Computed values

| Compound | Space group | Theory | Sommerfeld coefficient γ in r2SCAN [mJ/(mol K²)] |
|---|---|---|---|
| Pd4Lu3 | #148 | r2SCAN with the coupling to phonons | 6.92 |
| TaZr5C6 | #12 | r2SCAN with the coupling to phonons | 6.46 |
| BeHo5S4 | #87 | r2SCAN with the coupling to phonons | 7.99 |
| InNi2Sc4Si4 | #12 | r2SCAN with the coupling to phonons | 10.70 |
| AlHf2C MAX phase | - | r2SCAN with the coupling to phonons | 3.17 |
| Nb7SrO9 | #123 | r2SCAN with the coupling to phonons | 11.48 |